{"compound": "amorphous SiO2 with 4.1 OH/nm²", "system": "3-hexyne adsorbed, 1.45 nm² cell, gas at 10 Pa", "method": "transition-state theory on HSE06-D3(BJ)//r²SCAN+rVV10", "remark": "not checked against measurements; one patch of a glass that a learned potential made; the slab has a lower form", "base-10 logarithm of the equilibrium fractional coverage of the intact adsorbate at 250 °C, without reactions": -4.2}